Calculated properties

At the Boltzmann equation in r2SCAN+rVV10 level, Sr2BiScO6 (P21/c) shows a relative coherence contribution to the lattice thermal conductivity at room temperature (BTE, r2SCAN) of 10.94 %, a κ_ph anisotropy ratio (max/min, 300 K, r2SCAN-BTE) of 1.11, a smallest eigenvalue of the κ_L tensor at room temperature (r2SCAN-BTE) of 3.66 W/(m·K), an average frequency-normalised phonon linewidth at room temperature (Boltzmann transport, r2SCAN) of 2.69 % and a Tr(κ_L)/3 at room temperature from DFT (r2SCAN) and the Boltzmann transport equation of 3.83 W/(m·K).